Computed values

| formula | space group | case | theory | remark | result |
|---|---|---|---|---|---|
| m-ZrO2 | - | Cr-for-Zr substitution, charge +1, spin 1/2, about C1 symmetry, nucleus: O with 1 Cr at 1.78 Å and 2 Zr at 2.16 to 2.21 Å, 1.78 Å from the atom with the most spin | PBEsol on HSE06 geometries | - | ¹⁷O isotropic hyperfine coupling constant 2.52 MHz; uniaxial hyperfine constant b of the oxygen-17 nucleus (A∥ = a + 2b) -11.8 MHz; ¹⁷O CQ -3.12 MHz; integrated spin magnetization in the atom's Voronoi volume 0.040 electrons |
| corundum (Al2O3) | - | Ge–N complex (Ge_Al–N_O), charge -1, spin 1/2, about C1 symmetry, nucleus: O with 3 Al at 1.79 to 1.91 Å, 2.39 Å from the atom with the most spin | PBEsol on HSE06 geometries | this charge is never the stable one | ¹⁷O isotropic hyperfine coupling constant -72.8 MHz; uniaxial hyperfine constant b of the oxygen-17 nucleus (A∥ = a + 2b) -13.7 MHz; ¹⁷O CQ 2.37 MHz; integrated spin magnetization in the atom's Voronoi volume 0.096 electrons |
| monoclinic HfO2 | - | Si–Sn complex (Si_Hf–Sn_Hf), charge -1, spin 1/2, about C1 symmetry, nucleus: O with 2 Hf at 2.01 to 2.11 Å and 1 Sn at 2.07 Å, 2.07 Å from the atom with the most spin | HSE06 | this charge is never the stable one | ¹⁷O isotropic hyperfine coupling constant -54.4 MHz; uniaxial hyperfine constant b of the oxygen-17 nucleus (A∥ = a + 2b) -9.88 MHz; ¹⁷O CQ -2.13 MHz; EFG asymmetry (Vxx − Vyy)/Vzz 0.50; integrated spin magnetization in the atom's Voronoi volume 0.062 electrons; PAW-sphere s spin population of the atom 0.006 electrons |
| rutile TiO2 | P42/mnm | Ru-for-Ti substitution, charge -1, spin 1/2, about D2h symmetry, nucleus: O with 2 Ti at 1.86 to 1.94 Å and 1 Ru at 2.05 Å, 2.05 Å from the atom with the most spin, mean of 4 alike | HSE06 | - | ¹⁷O isotropic hyperfine coupling constant -0.24 MHz; uniaxial hyperfine constant b of the oxygen-17 nucleus (A∥ = a + 2b) -2.62 MHz; ¹⁷O CQ -3.48 MHz; EFG asymmetry (Vxx − Vyy)/Vzz 0.60; integrated spin magnetization in the atom's Voronoi volume 0.013 electrons; local p-channel spin population (PAW-sphere projection) 0.006 electrons |